Simulation summary

CsRb2Ir3S6 in Cm, -2% biaxial strain in the (001) plane; HSE06; theoretical bandgap 2.3 eV
SrCaAuP in F4̄3m; LDA; theoretical bandgap 0.3 eV
Ca₂Cu₃Ga in Cm; HSE06; theoretical bandgap 0.0 eV
Zn2SiO4 in I-42m; rSCAN; theoretical bandgap 3.3 eV [lab value: Zn2SiO4 (willemite, R-3): band gap 5.4 eV]
WPtCd in P4/nmm; LAK; theoretical bandgap 0.0 eV
CsO in Cmce; GAM; theoretical bandgap 1.4 eV
LiSr₂PO in P4/mmm; B1WC; theoretical bandgap 0.8 eV
NaAg2GaCl6 in R3; GW (G0W0@r2SCAN); theoretical bandgap 4.4 eV
Nb₄AuGaC₂ in P6̄m2; LDA; theoretical bandgap 0.0 eV
In2Ga2AsSbP2 in Pm, at 2 GPa; HSE06; theoretical bandgap 0.8 eV
B₂NP in Pmn2₁; rev-vdW-DF2; theoretical bandgap 0.5 eV
Ta₂CuRuNi₂Ga₂ in C222, with the lattice vectors of V₂CuRuNi₂Ga₂; LDA; theoretical bandgap 0.0 eV
Mg₅NiO₆ in C2/m; GW (G0W0@HSE06); theoretical bandgap 6.6 eV
InO in I4/mmm, under 4 GPa; r2SCAN; theoretical bandgap 1.3 eV
ScRu₃B₂ in P6/mmm, with the lattice vectors of LuRu₃B₂; HSE06; theoretical bandgap 0.0 eV
ilmenite NaNbO₃; HSE06; theoretical bandgap 5.8 eV [lab value: NaNbO3 (perovskite, Pbcm): band gap 3.3 eV]